Mo at the Σ5 (310)[001] symmetric tilt grain boundary in fcc Cu, substituting for Cu 2.1 Å from the boundary plane, one solute atom per 0.81 nm² by DFT (r2SCAN) (remark: this method missed its lab check) -> segregation energy relative to a substitutional site in bulk Cu (negative = favorable segregation) -0.35 eV